Simulation summary

wurtzite magnesium telluride was studied in r²SCAN, where its lowest optical phonon at the zone centre (negative if imaginary) equals 41.86 cm⁻¹, its mean lattice thermal conductivity at 300 K equals 16.65 W/(m K), its lattice thermal conductivity across the c axis at 300 K equals 15.70 W/(m K), its lattice thermal conductivity along the c axis at 300 K equals 18.55 W/(m K) and its mean lattice thermal conductivity at 300 K with a single isotope of each element equals 17.62 W/(m K).
Within GGA-PBEsol, post-perovskite magnesium metagermanate (space group Cmcm) ((100) plane strained biaxially by -0.5%) is found to have a lowest optical phonon at the zone centre (negative if imaginary) of 121.6 cm⁻¹, a mean electronic relative permittivity of 4.008 and a long-wavelength refractive index (mean over directions) of 2.002. As measured, unstrained MgGeO3 (phase not stated) has a refractive index of 1.741 (at 589 nm, least principal value).
K3AlP2 (space group Ibam) ((001) plane strained biaxially by +1.6%) was studied in r²SCAN, where its lowest optical phonon at the zone centre (negative if imaginary) equals 63.54 cm⁻¹.
Within r²SCAN+D3(BJ), RbGaC2O6 (space group R-3) is found to have a lowest optical phonon at the zone centre (negative if imaginary) of 84.67 cm⁻¹, a mean electronic relative permittivity of 2.628, a long-wavelength refractive index (mean over directions) of 1.621 and a birefringence (extraordinary less ordinary index) of -0.193.
SrNi2Al3 (space group P6/mmm) was studied in SevenNet-l3i5 (machine-learned potential), where its lowest optical phonon at the zone centre (negative if imaginary) equals 108.7 cm⁻¹.
4H-germanium (space group P63/mmc) (-0.8% uniaxial strain parallel to [11-20]) was studied in HSE, where its lowest optical phonon at the zone centre (negative if imaginary) equals 52.29 cm⁻¹.
YScZn2 (space group Fm-3m) was studied in GGA-PBEsol, where its lowest optical phonon at the zone centre (negative if imaginary) equals 111.0 cm⁻¹, its electron-phonon coupling constant λ equals 0.469 and its electrons' mean free path at 300 K equals 2.615 nm.
Within PET-OMat-S (machine-learned potential), Hf2GaBi3 (space group P-4m2) is found to have a lowest optical phonon at the zone centre (negative if imaginary) of 54.43 cm⁻¹.
Within r²SCAN, CaAl2Te4 (space group I422) is found to have a lowest optical phonon at the zone centre (negative if imaginary) of 49.80 cm⁻¹, a mean lattice thermal conductivity at 300 K of 1.100 W/(m K), a lattice thermal conductivity across the c axis at 300 K of 0.596 W/(m K), a lattice thermal conductivity along the c axis at 300 K of 2.109 W/(m K) and a mean lattice thermal conductivity at 300 K with a single isotope of each element of 1.107 W/(m K).
lead(II) metasilicate (space group Pm-3m) was studied in GGA-PBEsol, where its lowest optical phonon at the zone centre (negative if imaginary) equals 135.1 cm⁻¹, its mean electronic relative permittivity equals 6.043, its long-wavelength refractive index (mean over directions) equals 2.458 and its birefringence (extraordinary less ordinary index) equals 0.000. Measurements on PbSiO3 (alamosite, P2/c) find a size of the birefringence of 0.021 (single crystal, at 589 nm). Measurements on PbSiO3 (monoclinic) find a refractive index of 1.961 (at 589 nm, anisotropic crystal).
Within DFT-LDA, Pb3C2Ge (space group Imm2) is found to have a lowest optical phonon at the zone centre (negative if imaginary) of 46.93 cm⁻¹.
Within GGA-PBEsol, SrAg6F8 (space group R-3) (-3% uniaxial strain parallel to [1-100]) is found to have a lowest optical phonon at the zone centre (negative if imaginary) of 35.87 cm⁻¹.
plumbic oxide (space group Pnnm) (at 1.5 GPa) was studied in MACE-MPA-0 (machine-learned potential), where its lowest optical phonon at the zone centre (negative if imaginary) equals 52.38 cm⁻¹.
Within r²SCAN, W2HfSi2C5 (space group P3m1) (using the W2TiSi2C5 cell parameters) is found to have a lowest optical phonon at the zone centre (negative if imaginary) of -35.86 cm⁻¹.
CoCu3 (space group R-3m) was studied in GGA-PBEsol, where its lowest optical phonon at the zone centre (negative if imaginary) equals 88.85 cm⁻¹.
Within MACE-MPA-0 (machine-learned potential), V2CSi (space group Pmn21) is found to have a lowest optical phonon at the zone centre (negative if imaginary) of 125.2 cm⁻¹.